| Crystal | Space group | Case | Method | Remark | Surface energy σ [J/m2] |
|---|---|---|---|---|---|
| orthorhombic HfTa3 (010) surface | Cmmm | 9.5 Å film | PET-OMAD-S (machine-learned potential) | - | 2.11 |
| orthorhombic W2MoSi6 (001) surface | C222 | 19.8 Å film | PET-OMat-S (machine-learned potential) | - | 1.64 |
| KLaTi2O6 | I-42m | (100) surface, 10.9 Å film | DFT (PBEsol) | - | 0.94 |
| Fe2CoNi | Cm | (010) surface, 3.8 Å film | r2SCAN+rVV10 | doubtful: it includes the strain energy of another functional's geometry | 2.72 |
| monoclinic AlGaAs2 (010) surface | Cm | 17.9 Å film | PW91 | doubtful: it includes the strain energy of another functional's geometry | 0.57 |
| CaCo2As2 | I4/mmm | (101) surface, 3.7 Å film | CHGNet 0.3.0 (machine-learned potential) | - | 0.92 |
| rock-salt SnSe | Fm-3m | (001) surface, 15.0 Å film | DFT (PBE) | doubtful: it includes the strain energy of another functional's geometry | 0.25 |
| B2 AlRu | Pm-3m | (110) surface, 4.2 Å film | DFT (PBEsol) | doubtful: it includes the strain energy of another functional's geometry | 2.68 |